a single Ag adatom on Os(0001) by transition-state theory on RPBE with r2SCAN+rVV10's prefactor (remark: the same calculation in r2SCAN+rVV10 missed its lab check on barriers; only a scale, as the barrier is under 3 kT) => per-path rate constant for hopping in the lowest-barrier direction at 25 °C 7.5e+10 s⁻¹, per-path rate constant for hopping in the lowest-barrier direction at 100 °C 1.3e+11 s⁻¹, per-path rate constant for hopping in the lowest-barrier direction at 250 °C 2.4e+11 s⁻¹, per-path rate constant for hopping in the lowest-barrier direction at 400 °C 3.5e+11 s⁻¹
regular O atom near the interface of SiO2 on Si0.5Ge0.5(001) strained to Si, 0.5 Å into the amorphous SiO2 from interface 1, total charge +1, reaction: H in a bond of the channel → H on the interface's O by HISS (remark: one path at one site in one model; not checked against measurements) => reverse energy barrier 1.47 eV
hexagonal La2O3 (space group P-3m1), Ca migration by the vacancy mechanism, path: the lowest for long-range travel within one plane, on La's site, paired with a vacancy of La, charge -4 by r²SCAN (remark: the pair may not be bound; a rival form or path lies close; not checked against measurements) => migration energy E_m at ΔV/V_0 = -1.5% (hydrostatic) 1.845 eV, migration energy E_m at ΔV/V_0 = +1.5% (hydrostatic) 1.630 eV, activation energy for migration under -2% biaxial strain in the (001) plane 1.913 eV, activation energy for migration under +2% biaxial strain in the (001) plane 1.553 eV, E_m under [100] uniaxial stress at -1% strain (most favourable orientation) 1.614 eV, E_m under [100] uniaxial stress at +1% strain (most favourable orientation) 1.648 eV
planar-constrained layered hexagonal phase of Al0.75Sc0.25N with 2.08% of the cations replaced by Be and 2.08% of the anions by O, cell and ions relaxed to zero stress, single Al35Sc12BeN47O SQS cell by HSE06 on r2SCAN+rVV10 geometries (remark: not checked against measurements) => valence band offset relative to the wurtzite phase (anion-aligned) 1.31 eV, CBM relative to wurtzite CBM (aligned at the anions) -0.39 eV
TaN(001)/a-SiO2/TaN(001) stack with 4.0 extra O atoms per nm², N atom (bonded to 6 Ta at 2.19 to 2.32 Å; 3.2 Å from the defect's centre; 2.2 Å into the electrode from the electrode's outer plane) at an N vacancy (4.4 Å into the electrode from the electrode's outer plane) in a stack by LAK ΔSCF on r2SCAN geometries (remark: atoms' shifts narrowly missed their lab check; one small model of the interface) => defect-induced shift in the N 1s binding energy of the same atom -0.62 eV
atomic boron adsorbed on the Al–Rh-terminated (110) surface of RhAl, 1.3 × 10¹⁴ B atoms/cm², lowest-energy position by RPBE on rescaled rev-vdW-DF2 geometries (remark: the same calculation in rev-vdW-DF2 missed its lab check on pure metals) => reaction energy ΔE of BH3(g) → B(ads) + 3/2 H2(g) (ΔE < 0 exothermic) -0.15 eV
the gas-phase addition MoO2Br2 + HCOOH → MoO(HCOO)(OH)Br2 by ωB97X-D3(BJ) => activation entropy ΔS‡ at 298 K and 1 bar for the singlet pathway from isolated reactants -182.4 J/(mol K), ZPE(TS) − ΣZPE(isolated reactants) for the singlet path 1.5 kJ mol⁻¹
dissociation of adsorbed SiH2F2 into adsorbed SiH2F and F on Ni/Si-terminated NiSi(010) (b < a < c setting) by optB88-vdW//rev-vdW-DF2 (remark: the same calculation in rev-vdW-DF2 missed its lab check) => intrinsic activation energy of the surface step, from the adsorbed reactant 0.79 eV, apparent activation barrier, referenced to the gas-phase reactant 0.07 eV